{"compound": "one Se atom on an unsupported h-BN monolayer with a 21.8° misorientation tilt boundary of five- and seven-membered rings bearing B–B bonds", "system": "the relaxed defect's two sides differ, and one is called the upper, where it lands from above", "method": "HSE06-D3(BJ) on r²SCAN+rVV10 geometries", "remark": "bonds of the sheet break open; the gap may be that of the cell's other boundary", "computed gap between the filled and empty levels at Γ (in a periodic sheet of 96 atoms) [eV]": 3.71}